Simulation summary

Sc3InN4 (space group P4/mmm), neutral Sc vacancy (site 2 of 2), 32-atom cell / LAK (remark: doubtful: the moment doesn't fit the electron count, so bands are partly filled on this k-mesh) / net spin moment of the cell 1.595 μB / largest spin moment on one atom 0.251 μB